Computed values

When As substituting for O (site 2 of 3) in Ruddlesden–Popper Sr3Ti2O7 [I4/mmm] (1 in 14) is calculated with r²SCAN, the ΔE$_{sub}$ is 6.41 eV.
When the (1 1 0) surface of cubic FeRuSnZr [F$\bar{4}$3m, no. 216] (8.9 Å thick film) is calculated with BEEF-vdW (remark: doubtful: it includes the strain energy of another functional's geometry), the γ$_{surf}$ is 1.84 J m-2.
We ran r²SCAN on rhombohedral C$_{4}$MoTi$_{2}$V [R3m, no. 160] and found that its unit cell dimension a is 3.027 Å and its lattice parameter c is 29.80 Å.
When neutral antisite Si on the S sublattice in hexagonal N$_{2}$S$_{2}$SiV$_{2}$ [P$\bar{6}$m2, no. 187] (28-atom supercell, referenced to the pure elements) is calculated with PET-OMat-S (machine-learned potential), the formation energy is 2.36 eV.
We ran r²SCAN on the (100) surface of InB4Sb5 [Imm2] (5.6 Å film) and found that its work function is 4.75 eV.
When the (1 0 0) surface of orthorhombic Au$_{3}$In$_{8}$Pd$_{2}$ [Cmmm, no. 65] (9.2 Å thick film) is calculated with PET-OMat-S (machine-learned potential), the γ$_{surf}$ is 0.43 J m-2.
We ran PET-OMat-S (machine-learned potential) on the (10$\bar{1}$0) surface of hexagonal AgCa$_{2}$ [P$\bar{6}$2m, no. 189] (14.1 Å thick film) and found that its γ$_{surf}$ is 0.40 J m-2.
When NbMo3 [Fm-3m] is calculated with r²SCAN, the near-Fermi-level density of states (DOS, window half-width ≈ 0.4 eV) is 0.500 states/eV per atom.
We ran LDA on the (11-20) surface of Na2SrO2 [P-3m1] (11.2 Å film) and found that its conduction band minimum below the vacuum level is 1.52 eV.
When the (0 1 0) surface of orthorhombic ordered Zr$_{0.4}$Ti$_{0.6}$N [Immm, no. 71] (8.8 Å thick film) is calculated with HSE06, the near-Fermi-level density of states (DOS, window half-width ≈ 0.2 eV) is 0.459 states/eV per atom.
When orthorhombic Fe$_{3}$Ni$_{4}$Pd [Cmmm, no. 65] is calculated with PBEsol, the average nearest-neighbor distance around Ni (CN = 12) is 2.519 Å.
We ran r²SCAN on SrCaRu4Ga10 [C2/m] and found that its volumetric mass density is 7.015 g/cm3, its mean nearest-neighbour (NN) spacing is 2.545 Å, its unit cell dimension a is 11.10 Å, its lattice parameter b is 7.167 Å, its lattice parameter c is 7.822 Å and its β (conventional cell) is 110.8 degrees.
We ran r2SCANh on the neutral As vacancy (next to 1 B) in trigonal As$_{3}$B$_{4}$Ga$_{2}$Sb$_{3}$ [P3m1, no. 156] (36 atoms/cell) and found that its max. atomic spin moment m$_{s}$ is 0.318 μB.
We ran PBEsol on the neutral Sn vacancy in trigonal IrLa$_{3}$Ni$_{2}$Sn$_{3}$ [P31m, no. 157] (27 atoms/cell) and found that its near-Fermi-level density of states (DOS, window half-width ≈ 0.4 eV) is 0.588 states/eV per atom.
When the (0 0 1) surface of tetragonal MnNi$_{2}$ [I4$_{1}$/amd, no. 141] (21.5 Å thick film) is calculated with HSE06, the work function is 4.38 eV.
We ran PBEsol on the (1 0 1) surface of tetragonal Hf$_{2}$Ir$_{3}$Mg [P4/mmm, no. 123] (15.0 Å thick film) and found that its near-Fermi-level density of states (DOS, window half-width ≈ 0.2 eV) is 0.483 states/eV per atom.
When pyrochlore Ge$_{2}$O$_{7}$Sc$_{2}$ is calculated with LAK, the median optical excitation energy is 9.053 eV.
We ran r2SCAN+SOC on the neutral Ta vacancy (site 2 of 2) in monoclinic C$_{7}$Hf$_{3}$Ta$_{4}$ [C2/m, no. 12] (42-atom supercell, referenced to the pure elements) (remark: doubtful: it includes the strain energy of another functional's geometry) and found that its formation energy is 4.25 eV.
When the (0001) surface of hexagonal BiCo$_{3}$La$_{3}$ [P6$_{3}$/m, no. 176] (8.5 Å thick film) is calculated with SevenNet-l3i5 (machine-learned potential), the γ$_{surf}$ is 0.71 J m-2.
When the (0 1 0) surface of monoclinic CuSTeY [P2$_{1}$/c, no. 14] (11.0 Å thick film) is calculated with HSE06, the γ$_{surf}$ is 0.78 J m-2.
We ran r²SCAN on a vanadium dopant on a Ti site in pyrochlore Gd$_{2}$O$_{7}$Ti$_{2}$ (1/8 substitution) and found that its total spin magnetic moment of the cell is 57 μB and its max. atomic spin moment m$_{s}$ is 6.896 μB.
We ran HSE06 on Sb substituting for Fe in L12 FePd3 [Pm-3m] (25% Sb) and found that its near-Fermi-level density of states (DOS, window half-width ≈ 0.4 eV) is 0.361 states/eV per atom, its degree of spin polarisation around E$_{F}$ is -25.16 %, its total spin magnetic moment of the cell is 13.41 μB and its max. atomic spin moment m$_{s}$ is 3.876 μB.
We ran TM on orthorhombic FeIn$_{6}$Os [Pmn2$_{1}$, no. 31] (remark: doubtful: it includes the strain energy of another functional's geometry) and found that its enthalpy of mixing ΔH$_{mix}$ from the P42/mnm end members OsIn$_{3}$ and FeIn$_{3}$ is 2.217 meV/atom.
We ran PBEsol on a neutral Cu vacancy in SrCu3O4 [Pm-3n] (32-atom cell, from the pure elements) and found that its formation energy is 0.88 eV.